Within HISS, a Co dopant on a Ti site in rutile (TiO2) (net spin 4 μB at charge -1 and 3 μB at charge -2) (remark: the spin is unsure; depends on the cell's size; such values missed their lab check) is found to have a photoluminescence linewidth at 0 K for recombination of a conduction-band electron with the defect in charge state -1 of 0.61 eV.